Simulation summary

LiIrBi2O6 in R3 by r²SCAN -> volume 13 Å³ per atom
YAu2Al3 in P6/mmm by HSE06 -> density of states within about 0.2 eV of the Fermi level 0.226 states/eV per atom
SrCaFe4Ge4 in Cmmm by HSEsol -> volume 18 Å³ per atom
Mn6N in P-31m, -0.8% biaxial strain in the (0001) plane by r2SCAN+rVV10 -> density of states within about 0.2 eV of the Fermi level 0.994 states/eV per atom, energy relative to the unstrained cell 2.134 meV/atom, mean in-plane stress, positive in tension -4.496 GPa